formula  case  theory  calculated band gap [eV]
Bi₄TeSe₅  2D form  DFT-PBE  0.8